First-principles data

We ran DFT-r2SCAN on the S(2p) photoemission peak of zinc blende cadmium sulfide (F-43m) (reference: 2H-TaS2, in space group 194) and found that its binding energy E_B (E_VBM = 0) is 160.53 eV, its shift in binding energy is -0.28 eV, its initial-state contribution to the binding energy shift is -0.84 eV and its final-state contribution to the core-level shift is 0.55 eV.
When the Cr(2p3/2) photoemission peak of perovskite scandium chromite is calculated with r2SCAN+U, the binding energy E_B (E_VBM = 0) is 577.26 eV.
We ran DFT-HSE06 on the Mo(3d5/2) photoemission peak of wolframite-type nickel molybdate and found that its binding energy E_B (E_VBM = 0) is 228.83 eV.
When the O(1s) photoemission peak of trirutile VTa2O6 is calculated with r2SCAN+U, the binding energy E_B (E_VBM = 0) is 530.67 eV.
We ran DFT-HSE06 on the Sn(3d5/2) photoemission peak of inverse perovskite SnCa3O and found that its binding energy E_B (E_VBM = 0) is 481.68 eV.
We ran r2SCAN+U on the V(2p3/2) photoemission peak of orthorhombic VGdO3 and found that its binding energy E_B (E_VBM = 0) is 514.52 eV.
When the Ag(3d5/2) photoemission peak of tetragonal SnMgAg2S4 (I-4) is calculated with DFT-HSE06, the binding energy E_B (E_VBM = 0) is 364.69 eV.
When the C(1s) photoemission peak of orthorhombic MgB2C2 (Cmce) is calculated with DFT-HSE06, the binding energy E_B (E_VBM = 0) is 280.90 eV.
We ran DFT-HSE06 on the Y(3d5/2) photoemission peak of orthorhombic lanthanum yttrium oxide (Pnma) and found that its binding energy E_B (E_VBM = 0) is 152.54 eV.
When the In 3d5/2 core level of delafossite CuInO2 (R-3m) is calculated with DFT-HSE06, the binding energy E_B (E_VBM = 0) is 440.99 eV.
We ran DFT-r2SCAN on the O 1s core level of GaAl3O6 (P-1) (reference: IrO2, in space group 136) and found that its binding energy E_B (E_VBM = 0) is 529.10 eV, its shift in binding energy is -0.90 eV, its initial-state contribution to the binding energy shift is -3.49 eV and its final-state contribution to the core-level shift is 2.59 eV.
When the O 1s core level of FePO4 (Cmcm) is calculated with r2SCAN+U, the binding energy E_B (E_VBM = 0) is 529.07 eV.
When the Si(2p) photoemission peak of orthorhombic SiO2 (silica) (Ibam) (reference: silicon, in space group 227) is calculated with DFT-r2SCAN, the binding energy E_B (E_VBM = 0) is 100.06 eV, the shift in binding energy is 1.27 eV, the initial-state contribution to the binding energy shift is -1.50 eV and the final-state contribution to the core-level shift is 2.77 eV.
When the S(2p) photoemission peak of stannite copper zinc germanium sulfide (reference: 2H-TaS2, in space group 194) is calculated with DFT-r2SCAN, the binding energy E_B (E_VBM = 0) is 162.41 eV, the shift in binding energy is 1.60 eV, the initial-state contribution to the binding energy shift is 1.10 eV and the final-state contribution to the core-level shift is 0.49 eV.
When the Mg(2p3/2) photoemission peak of monoclinic ZnMg5O6 (C2/m) is calculated with DFT-HSE06, the binding energy E_B (E_VBM = 0) is 47.06 eV.
When the Sc 2p3/2 core level of YScO3 (Pnma) is calculated with DFT-HSE06, the binding energy E_B (E_VBM = 0) is 397.41 eV.
When the In 3d core level of Ba3In2O6 (I4/mmm) (reference: indium, in space group 139) is calculated with DFT-r2SCAN, the binding energy E_B (E_VBM = 0) is 442.86 eV, the shift in binding energy is -1.04 eV, the initial-state contribution to the binding energy shift is -2.57 eV and the final-state contribution to the core-level shift is 1.54 eV.
We ran DFT-HSE06 on the Cr(2p3/2) photoemission peak of rock salt chromium nitride and found that its binding energy E_B (E_VBM = 0) is 573.48 eV.
When the Se(3d) photoemission peak of β-tin selenide (Cmcm) (reference: 2H-NbSe2, in space group 194) is calculated with DFT-r2SCAN, the binding energy E_B (E_VBM = 0) is 53.55 eV, the shift in binding energy is 0.45 eV, the initial-state contribution to the binding energy shift is 0.35 eV and the final-state contribution to the core-level shift is 0.10 eV.
We ran DFT-r2SCAN on the O 1s core level of Ba5Y8Mn4O21 (I4/m) (reference: IrO2, in space group 136) and found that its binding energy E_B (E_VBM = 0) is 529.74 eV, its shift in binding energy is -0.26 eV, its initial-state contribution to the binding energy shift is -1.61 eV and its final-state contribution to the core-level shift is 1.35 eV.
We ran r2SCAN+U on the Mg(2p3/2) photoemission peak of triclinic MgCrVP2O8F2 (P-1) and found that its binding energy E_B (E_VBM = 0) is 51.33 eV.
We ran DFT-r2SCAN on the S(2p) photoemission peak of orthorhombic CaBa2S3 (Immm) (reference: 2H-TaS2, in space group 194) and found that its binding energy E_B (E_VBM = 0) is 159.56 eV, its shift in binding energy is -1.25 eV, its initial-state contribution to the binding energy shift is -2.14 eV and its final-state contribution to the core-level shift is 0.89 eV.
When the Zn(2p3/2) photoemission peak of hexagonal Mo3Zn2O8 (P6_3mc) is calculated with r2SCAN+U, the binding energy E_B (E_VBM = 0) is 1022.74 eV.
When the Al(2p) photoemission peak of tetragonal AlInSb2 (I-42d) (reference: aluminium, in space group 225) is calculated with DFT-r2SCAN, the binding energy E_B (E_VBM = 0) is 72.91 eV, the shift in binding energy is 0.21 eV, the initial-state contribution to the binding energy shift is -0.13 eV and the final-state contribution to the core-level shift is 0.35 eV.
When the K(2p3/2) photoemission peak of rhombohedral KPO2NH (R-3) is calculated with DFT-HSE06, the binding energy E_B (E_VBM = 0) is 289.26 eV.
We ran DFT-HSE06 on the F(1s) photoemission peak of monoclinic Ru2AuO3F6 (Cm) and found that its binding energy E_B (E_VBM = 0) is 680.64 eV.
When the O 1s core level of LaTaO4 (Pbca) (reference: IrO2, in space group 136) is calculated with DFT-r2SCAN, the binding energy E_B (E_VBM = 0) is 527.85 eV, the shift in binding energy is -2.15 eV, the initial-state contribution to the binding energy shift is -3.54 eV and the final-state contribution to the core-level shift is 1.39 eV.
We ran DFT-r2SCAN on the Be(1s) photoemission peak of zinc blende beryllium sulfide (reference: beryllium, in space group 194) and found that its binding energy E_B (E_VBM = 0) is 111.54 eV, its shift in binding energy is -0.26 eV, its initial-state contribution to the binding energy shift is -1.16 eV and its final-state contribution to the core-level shift is 0.90 eV.
We ran DFT-r2SCAN on the N(1s) photoemission peak of monoclinic C16H12CoN2O6 (P2_1/c) (reference: TiN, in space group 225) and found that its binding energy E_B (E_VBM = 0) is 397.89 eV, its shift in binding energy is 0.72 eV, its initial-state contribution to the binding energy shift is -1.52 eV and its final-state contribution to the core-level shift is 2.24 eV.
We ran DFT-HSE06 on the P 2p3/2 core level of MnPO4 (Pnma) and found that its binding energy E_B (E_VBM = 0) is 130.28 eV.
When the Te(3d) photoemission peak of gamma-tellurium dioxide (P2_12_12_1) (reference: NiTe2, in space group 164) is calculated with DFT-r2SCAN, the binding energy E_B (E_VBM = 0) is 574.87 eV, the shift in binding energy is 2.25 eV, the initial-state contribution to the binding energy shift is 0.26 eV and the final-state contribution to the core-level shift is 1.99 eV.
We ran DFT-HSE06 on the La(3d5/2) photoemission peak of rhombohedral YLa3O6 (R-3) and found that its binding energy E_B (E_VBM = 0) is 826.68 eV.